formula, symmetry, method, volume [Å³/atom]
cubic Ta7Ge, Pm-3, r²SCAN+rVV10, 17.6
trigonal Pb4S2SeTe, P3m1, DFT-PBEsol, 35.3